formula, symmetry, functional, result
AlCd8MgAg15Ge7Se32(101) slab, #1, r²SCAN, surface energy per unit area 0.33 J/m2
vacancy-ordered double perovskite cesium tin(IV) iodide(100) slab, -, r²SCAN+rVV10, surface energy per unit area 0.23 J/m2
TlNiY, #51, r²SCAN, theoretical density 9.45 g/cm^3; ΔE vs. competing phases 24 meV atom⁻¹; crystal binding energy relative to isolated atoms 3.99 eV atom⁻¹; total density of states (TDOS) at E_F 0.71 per eV per atom
Al2Ca2SrN4, #5, r²SCAN, magnetic moment per atom 0.00 μB/atom